Calculated properties

When LiBeSb in P6_3mc is calculated with DFT-HSE06, the assured density-of-states mass of the electrons in HSE06 is 1.39 mₑ, the least vertical distance from the electrons' band to the next, near its edge, in HSE06, up to 5 eV is 0.63 eV and the limited density-of-states mass of the electrons in HSE06 is 1.39 mₑ.

We ran DFT-HSE06 on CaGa2O4 in P21/c and found that its assured density-of-states mass of the electrons in HSE06 is 0.38 mₑ and its least vertical distance from the electrons' band to the next, near its edge, in HSE06, up to 5 eV is 1.70 eV.

We ran DFT-HSE06 on SrDy2O4 in Pnma (remark: without spin-orbit coupling) and found that its assured density-of-states mass of the electrons in HSE06 is 0.78 mₑ and its least vertical distance from the electrons' band to the next, near its edge, in HSE06, up to 5 eV is 0.43 eV.